Calculated properties

Calculations on Mo2PtS3Se3 (space group P3m1) with rVV10 (remark: without LO-TO splitting) yield an ω_max(Γ) of 329 cm⁻¹.
With DFT (PBEsol), we obtain for CdPb5Se3Te3 (space group P3m1) (remark: without LO-TO splitting) an ω_max(Γ) of 139 cm⁻¹.
Calculations on the Ti-Ru-Ga compound Ti3Ru2Ga (space group P4/mmm) (keeping the Ti3Fe2Ga lattice) with r2SCAN meta-GGA (remark: without LO-TO splitting) yield an ω_max(Γ) of 357 cm⁻¹.
With HSE06 hybrid DFT, we obtain for Al5AsInSb5 (space group P3m1) (-1.5% (11-20) biaxial strain) (remark: without LO-TO splitting) an ω_max(Γ) of 373 cm⁻¹.
With r2SCAN meta-GGA, we obtain for the Pd-In compound Pd2In3 (space group P-3m1) (uniaxial strain ∥ [11-20]: +2%, transverse dimensions constant) (remark: doubtful: the k-mesh, or the interpolation on it, may be too coarse; without LO-TO splitting) an ω_max(Γ) of 171 cm⁻¹.
With DFT (PBEsol), we obtain for Cu3AgCl4 (copper silver chloride) (space group I-42m) (-1.6% (001) biaxial strain) (remark: without LO-TO splitting) an ω_max(Γ) of 254 cm⁻¹.
Calculations on ordered Ga0.4Al0.6N (space group R3m) (at p = 2 GPa) with DFT (PBEsol) (remark: without LO-TO splitting) yield an ω_max(Γ) of 834 cm⁻¹.
With r2SCAN meta-GGA, we obtain for CuAl2-type diiron boride (remark: without LO-TO splitting) an ω_max(Γ) of 576 cm⁻¹.